## YSO (space group Cmce), neutral O interstitial, 36-atom cell, chemical potentials of the pure elements
r2SCAN meta-GGA results
formation energy: -0.82 eV

## Ga<sub>2</sub>Al<sub>6</sub>As<sub>5</sub>Sb<sub>3</sub> (space group Cm), neutral Sb-on-As antisite defect (site 4 of 5), 48-atom cell, chemical potentials of the pure elements
DFT (PBEsol) results
remark: doubtful: it relaxed to a cell whose proportions differ from the given one's by over 8%
formation energy: 0.57 eV

## TaNbW14 (space group Cmmm), neutral Ta-on-W antisite (site 4 of 6), 32-atom cell, from the pure elements
HSE06 hybrid DFT results
remark: doubtful: it includes the strain energy of another functional's geometry
formation energy: -0.39 eV

## Mg2STe (space group R3m), neutral S interstitial, 64-atom cell, from the pure elements
r2SCAN meta-GGA results
formation energy: 0.45 eV

## Cs2NaFeBr6 (space group I4/mmm), neutral Br vacancy, 30-atom cell, from the pure elements
PET-OMat-S (machine-learned potential) results
remark: not the ground state
formation energy: 0.79 eV

## Mg<sub>2</sub>Pb<sub>2</sub>SnS<sub>5</sub> (space group R3m), neutral S-site vacancy (site 5 of 5), 30-atom cell, chemical potentials of the pure elements
PET-OMat-S (machine-learned potential) results
formation energy: 2.58 eV

## Ca<sub>2</sub>Au<sub>3</sub>Zn<sub>6</sub> (space group P31m), neutral Au interstitial, 33-atom cell, chemical potentials of the pure elements
HSE06 hybrid DFT results
remark: doubtful: it includes the strain energy of another functional's geometry
formation energy: 0.20 eV

## RaAg2SnS4 (space group I222), neutral Sn vacancy, 32-atom cell, from the pure elements
r2SCAN+rVV10 results
formation energy: 5.58 eV

## V<sub>4</sub>Cr<sub>3</sub>Ru (space group Pmmm), neutral vanadium-site vacancy (next to 4 Cr and 4 Ru), 32-atom cell, chemical potentials of the pure elements
HSE06 hybrid DFT results
remark: doubtful: it includes the strain energy of another functional's geometry
formation energy: 4.62 eV

## MoRh<sub>2</sub> (space group Cmcm), neutral Mo-on-Rh antisite defect (next to 4 Mo and 8 Rh), supercell of 36 atoms, under rhodium-rich conditions
r2SCAN meta-GGA results
formation energy: 1.25 eV

## Mg<sub>2</sub>Sc<sub>2</sub>Au<sub>2</sub>AgZn (space group P-4m2), neutral Ag-on-Au antisite defect (site 2 of 2), 32-atom cell, chemical potentials of the pure elements
DFT (PBEsol) results
formation energy: 1.00 eV

## In<sub>5</sub>GaAs<sub>3</sub>Sb<sub>3</sub> (space group P3m1), neutral In interstitial, 36-atom cell, chemical potentials of the pure elements
r2SCAN meta-GGA results
formation energy: 2.04 eV